First-principles data

According to ωB97X-D3(BJ), gaseous WH2(CH3)Cp has a dipole moment of 2.16 D.
At the ωB97M-V without VV10//ωB97X-D3(BJ) level, gaseous Au(CO) (name: carbonylgold) shows a dipole moment of 1.04 D.
At the ωB97M-V without VV10//ωB97X-D3(BJ) level, gaseous Sc(OH)3 (name: trihydroxoscandium) shows a dipole moment of 0.00 D.
According to PBE0-D3(BJ), gaseous [ZnBr2]2 has a dipole moment of 0.01 D, a HOMO energy of -8.28 eV, a calculated HOMO-LUMO gap of 6.31 eV, a zero-point energy of 10.7 kJ/mol, a standard entropy at 298 K of 454 J/(mol K) and a harmonic wavenumber of the strongest infrared band of 327 cm-1.
According to ωB97M-V without VV10//ωB97X-D3(BJ), gaseous InH3(py) (name: trihydrido(pyridine)indium) has a dipole moment of 6.41 D.
At the ωB97M-V without VV10//ωB97X-D3(BJ) level, gaseous Nb(OH)2 (name: dihydroxoniobium) shows a dipole moment of 0.07 D.
At the PBE0-D3(BJ) level, gaseous SnMe3(dmp) (dmp: 3-dimethylaminopropyl) shows a dipole moment of 1.69 D, a HOMO energy of -6.33 eV, a calculated HOMO-LUMO gap of 6.02 eV, a zero-point energy of 723.5 kJ/mol, a standard entropy at 298 K of 534 J/(mol K) and a harmonic wavenumber of the strongest infrared band of 2950 cm-1.
According to rev-vdW-DF2, gaseous W(C5Me5)(CF3)(CO)3 (CF3 has SMILES F[C-](F)F) (from the crystal with space group Pna21, 4 formula units per primitive cell) has a dipole moment of 7.75 D and a mean W-C bond length of 2.224 Å.
According to PBE0-D3(BJ), gaseous Sn(NHtBu)4 has a dipole moment of 1.02 D, a HOMO energy of -6.15 eV, a calculated HOMO-LUMO gap of 5.76 eV, a zero-point energy of 1448.7 kJ/mol, a standard entropy at 298 K of 774 J/(mol K) and a harmonic wavenumber of the strongest infrared band of 1251 cm-1.
At the scalar-relativistic r2SCAN level, a neutral N atom interacting with a neutral Re atom in vacuum (lowest-lying state found, taken as positive with the positive pole at Re) shows a dipole moment (0.5 Å apart) of -1.79 D, a dipole moment (0.6 Å apart) of -1.32 D, a dipole moment (0.7 Å apart) of 0.76 D, a dipole moment (0.8 Å apart) of 0.70 D, a dipole moment (0.9 Å apart) of -2.37 D and a dipole moment (1 Å apart) of -1.42 D.
At the ωB97M-V without VV10//ωB97X-D3(BJ) level, gaseous TiCp(OMe)2 (name: (cyclopentadienyl)dimethoxotitanium) shows a dipole moment of 1.05 D.
According to PBE0-D3(BJ), gaseous Sn(iPrCp)2 has a dipole moment of 0.30 D, a HOMO energy of -5.97 eV, a calculated HOMO-LUMO gap of 5.18 eV, a zero-point energy of 879.2 kJ/mol, a standard entropy at 298 K of 580 J/(mol K) and a harmonic wavenumber of the strongest infrared band of 3120 cm-1.
According to scalar-relativistic r2SCAN, a neutral H atom interacting with a neutral Hf atom in vacuum (lowest-lying state found, taken as positive with the positive pole at Hf) has a dipole moment (0.7 Å apart) of 0.52 D, a dipole moment (0.8 Å apart) of 0.69 D, a dipole moment (0.9 Å apart) of 0.78 D, a dipole moment (1 Å apart) of 0.80 D, a dipole moment (1.1 Å apart) of 0.78 D and a dipole moment (1.2 Å apart) of 0.74 D.
At the ωB97X-D3(BJ) level, gaseous Mo(OOH)Cl4 shows a dipole moment of 1.86 D.
According to ωB97M-V without VV10//ωB97X-D3(BJ), gaseous NHF2 (name: difluoroamine) has a dipole moment of 1.92 D and a mean static electronic polarizability of 2.45 Å³.
At the ωB97M-V without VV10//ωB97X-D3(BJ) level, gaseous TeBr3 (name: tellurium tribromide) shows a dipole moment of 1.09 D.
According to ωB97M-V without VV10//ωB97X-D3(BJ), gaseous NiCl2(thf) (name: dichloro(tetrahydrofuran)nickel) has a dipole moment of 6.33 D.
At the ωB97M-V without VV10//ωB97X-D3(BJ) level, gaseous RhOCl (name: chlorooxorhodium) shows a dipole moment of 2.52 D.
At the ωB97M-V without VV10//ωB97X-D3(BJ) level, gaseous AlCl3(NCMe) (name: (acetonitrile)trichloroaluminium) shows a dipole moment of 9.93 D.
According to scalar-relativistic r2SCAN, a neutral P atom interacting with a neutral Tc atom in vacuum (lowest-lying state found, taken as positive with the positive pole at Tc) has a dipole moment (1.8 Å apart) of 1.62 D and a dipole moment (2 Å apart) of 2.80 D.
At the ωB97M-V without VV10//ωB97X-D3(BJ) level, gaseous IrH2F2 (name: difluorodihydridoiridium) shows a dipole moment of 0.44 D.
According to PBE0-D3(BJ), gaseous NiO has a dipole moment of 4.80 D, a HOMO energy of -6.86 eV, a calculated HOMO-LUMO gap of 3.76 eV, a zero-point energy of 5.5 kJ/mol and a standard entropy at 298 K of 230 J/(mol K).
According to ωB97X-D3(BJ), gaseous Mo(SiHCl2)Cl4 has a dipole moment of 2.01 D.
According to PBE0-D3(BJ), gaseous LaCp2(OSiMe3) has a dipole moment of 0.40 D, a HOMO energy of -6.48 eV, a calculated HOMO-LUMO gap of 5.13 eV, a zero-point energy of 737.1 kJ/mol, a standard entropy at 298 K of 636 J/(mol K) and a harmonic wavenumber of the strongest infrared band of 957 cm-1.
At the scalar-relativistic r2SCAN level, an isolated pair of neutral Ga and Ag atoms (lowest electronic state found, positive if the Ag end is positive) shows a dipole moment (2.2 Å apart) of -0.51 D.
At the ωB97M-V without VV10//ωB97X-D3(BJ) level, gaseous 1,2,4,5-C6H2F4 (name: 1,2,4,5-tetrafluorobenzene) shows a dipole moment of 0.00 D and a mean static electronic polarizability of 10.4 Å³.
At the PBE0-D3(BJ) level, gaseous SiH3(CF3) shows a dipole moment of 2.19 D, a HOMO energy of -9.66 eV, a calculated HOMO-LUMO gap of 9.44 eV, a zero-point energy of 101.7 kJ/mol, a standard entropy at 298 K of 313 J/(mol K) and a harmonic wavenumber of the strongest infrared band of 1129 cm-1.
At the scalar-relativistic r2SCAN level, a neutral He atom interacting with a neutral Rb atom in vacuum (lowest-lying state found, taken as positive with the positive pole at Rb) shows a dipole moment (0.3 Å apart) of 0.84 D, a dipole moment (0.35 Å apart) of 0.83 D, a dipole moment (0.4 Å apart) of 0.59 D, a dipole moment (0.45 Å apart) of 0.36 D, a dipole moment (0.5 Å apart) of 0.35 D and a dipole moment (0.6 Å apart) of 0.92 D.
At the ωB97M-V without VV10//ωB97X-D3(BJ) level, gaseous PBr2 (name: phosphorus dibromide) shows a dipole moment of 0.49 D.
At the PBE0-D3(BJ) level, gaseous [GaH2F]2 shows a dipole moment of 0.01 D, a HOMO energy of -8.78 eV, a calculated HOMO-LUMO gap of 7.88 eV, a zero-point energy of 88.8 kJ/mol, a standard entropy at 298 K of 334 J/(mol K) and a harmonic wavenumber of the strongest infrared band of 2068 cm-1.
According to PBE0-D3(BJ), gaseous GaCl2I has a dipole moment of 1.01 D, a HOMO energy of -8.31 eV, a calculated HOMO-LUMO gap of 5.99 eV, a zero-point energy of 8.6 kJ/mol, a standard entropy at 298 K of 352 J/(mol K) and a harmonic wavenumber of the strongest infrared band of 455 cm-1.
According to rev-vdW-DF2, gaseous TiC12Cl2H31N3, the monomer of Ti2(C4H11N)4(NtBu)2Cl4 (C4H11N has SMILES CC(C)(C)N) (from the crystal with space group P21/c, 2 formula units per primitive cell) has a dipole moment of 9.15 D.